DFT results

With MACE-MPA-0 (machine-learned potential), we obtain for Au5 Ba1 Zn1 in I-4m2, tetragonal an elastic constant C44 of 19.33 GPa and a Poisson's ratio (Hill average) of 0.417.
With GGA-PBEsol, we obtain for NbIr2 in C2/m (on the lattice of CrIr2) a density of states within about 0.2 eV of the Fermi level of 0.827 states/eV per atom, a shear modulus (Hill average) of 207.3 GPa, a Young's modulus (Hill average) of 552.7 GPa, a Poisson's ratio (Hill average) of 0.333, a longitudinal speed of sound in a polycrystal of 6.416 km/s and a transverse speed of sound in a polycrystal of 3.209 km/s.